PtPr (Cmcm), (010) surface plane, Pr termination above Pt by r²SCAN -> γ_surf 0.9 J/m2
CoAl2O4 (cobalt(II) aluminate) (Fd-3m), (110) surface plane, half a plane of Al termination above O by r²SCAN+U -> γ_surf 2.3 J/m2
WTa (Fd-3m), (100) surface plane, WTa termination above WTa by r²SCAN -> γ_surf 3.7 J/m2
MoBiO4 (Cmcm), (100) surface plane, MoBiO4 termination above MoBiO4 by r²SCAN -> γ_surf 0.8 J/m2
ZnBaGeSe4 (Ama2), (100) surface plane, half a plane of Ba termination above Se by r²SCAN+rVV10 -> γ_surf 0.6 J/m2
FeAl3 (iron trialuminide) (P42/mnm), (001) surface plane, Al termination above FeAl by r²SCAN -> γ_surf 2.3 J/m2
GaNH3F3 (Aem2), (100) surface plane, half a plane of F termination above H2F by r²SCAN+rVV10 -> γ_surf 0.7 J/m2
AgAlTe2 (I-42d), (110) surface, ending in Te over AgAl by r²SCAN+rVV10 -> γ_surf 0.4 J/m2
PdYSi (Pmmn), (021) surface plane, Y4Pd2Si2 termination above Pd by r²SCAN -> γ_surf 1.2 J/m2
MgCrO4 (magnesium chromate(VI)) (C2/m), (110) surface plane, O termination above O and Mg by r²SCAN -> γ_surf 0.3 J/m2
Ca2MgSi2O7 (dicalcium magnesium disilicate) (P21/c), (10-1) surface plane, half a plane of O termination above Ca, half a plane of O and Mg by r²SCAN -> γ_surf 1.1 J/m2
Pd2MgLaGe2 (P-3m1), (10-12) surface plane, Ge termination above LaMgPd2 by r²SCAN -> γ_surf 1.0 J/m2
InNi2Pr (Pmma), (100) surface plane, half a plane of Ni termination above PrNiIn by r²SCAN -> γ_surf 1.3 J/m2
Sc3IrAg2 (Cmmm), (100) surface, ending in Sc3IrAg2 over Sc3IrAg2 by r²SCAN -> γ_surf 1.2 J/m2
CuBa2F6 (Cmce), (110) surface plane, F termination above Ba by r²SCAN -> γ_surf 0.6 J/m2
NbTi4C4 (I4/m), (001) surface plane, NbTi4C4 termination above NbTi4C4 by r²SCAN -> γ_surf 1.9 J/m2